DFT results

r²SCAN gives ordered In$_{0.6}$Al$_{0.4}$P$_{0.6}$Sb$_{0.4}$(11-20) surface (R3m) (6.3 Å thick layer) a calculated VBM–CBM gap of 0.64 eV.